Calculated properties

When Y8O3N in C222, No. 21 is calculated with DFT-r2SCAN, the volume is 20 Å³ per atom.
We ran DFT-r2SCAN on In2MnMoO6 in R3, No. 146 and found that its heat of formation is -1.9 eV per atom.
We ran DFT-PBEsol on a neutral V_O center (4-fold site) in NaBiTi2O6 in P4mm, No. 99 (30-atom cell) and found that its maximum change in position of a host atom is 0.725 Å.
We ran optB88-vdW on BaPd3Ge in Imma and found that its DOS near EF (about ±0.4 eV) is 0.415 states/eV per atom.
We ran DFT-PBEsol on the (11-20) facet of Sr2CoCuP2 in P-6m2, No. 187 (7.8 Å film) and found that its surface energy is 1.1 J/m².
We ran PET-MAD-S 1.6+D3(BJ) (machine-learned potential) on SrCuInSe3 in P2_1/m, No. 11 and found that its compression modulus is 52 GPa.
We ran mBEEF on Ag substituting for W in scheelite-type BaWO4 in I41/a (1 in 4) and found that its substitutional energy is 14.0 eV.
We ran DFT-HSE06 on the (001) surface of TiNb2Ge6 in C222 (20.3 Å film) and found that its DOS near EF (about ±0.2 eV) is 0.461 states/eV per atom.
When the (110) surface of Zr4TiN5 in I4/m (5.0 Å film) is calculated with DFT-HSE06, the DOS near EF (about ±0.2 eV) is 0.366 states/eV per atom.
When PdAu4Ag3 in I4/mmm, No. 139 is calculated with DFT-PBEsol, the c33 is 185.1 GPa, the c44 is 53.91 GPa, the Poisson's ratio (Voigt–Reuss–Hill average) is 0.393, the isotropic aggregate VP is 3.654 km/s, the transverse elastic wave velocity in the polycrystal is 1.533 km/s and the Debye temperature derived from elastic moduli is 202.8 K.
When a Hg_Tl center in TlSnBr3 in R3c, No. 161 (1 in 6) is calculated with RS-DDH (remark: doubtful), the total spin magnetic moment of the cell is 0.500 μ_B and the maximum atom-resolved spin moment is 0.057 μ_B.
We ran DFT-PBEsol on LaIrAl in P-62m, No. 189 (remark: without LO-TO splitting) and found that its highest phonon wavenumber at q = 0 (without LO–TO splitting) is 322 1/cm.
We ran DFT-HSE06 on the (101) surface of VRh in P4/mmm (4.3 Å film) (remark: doubtful: the cells may differ in a second way, such as a distortion that only some of them made, so their differences needn't come from the stated change) and found that its electron work function is 4.6 eV.
We ran TASK on PbZnTe2 in P3m1, No. 156 and found that its theoretical minimum direct band gap is 1.087 eV.
When Au6AgIn3 in P2_1/m, No. 11 is calculated with DFT-PBEsol, the a is 8.398 Å, the unit cell dimension b is 4.629 Å and the c is 10.35 Å.
When the (100) facet of Ta6Ru5Rh in C2/m, No. 12 (18.7 Å film) is calculated with vdW-DF3-opt1, the DOS near EF (about ±0.2 eV) is 0.794 states/eV per atom.